thorium rhodium germanide ThRh2Ge2 [I4/mmm]
functional: DFT-r2SCAN
total magnetic moment per atom: 0.00 Bohr magnetons per atom

palladium chloride PdCl2 [C2/m]
functional: r2SCAN+rVV10
total magnetic moment per atom: 0.00 Bohr magnetons per atom

cesium yttrium selenide CsY4Se5 [P-6m2]
functional: r2SCAN+rVV10
total magnetic moment per atom: 0.00 Bohr magnetons per atom

SrCaSi [P4/nmm]
functional: DFT-r2SCAN
total magnetic moment per atom: 0.00 Bohr magnetons per atom

ZnSrAsF [P4/nmm]
functional: r2SCAN+rVV10
total magnetic moment per atom: 0.00 Bohr magnetons per atom

CaYbSn2 [P4/mmm]
functional: DFT-r2SCAN
total magnetic moment per atom: 0.00 Bohr magnetons per atom

Ag2SnBr6 [P-31m]
functional: r2SCAN+rVV10
total magnetic moment per atom: 0.00 Bohr magnetons per atom

PaIrGa2 intermetallic [Cmcm]
functional: DFT-r2SCAN
total magnetic moment per atom: 0.00 Bohr magnetons per atom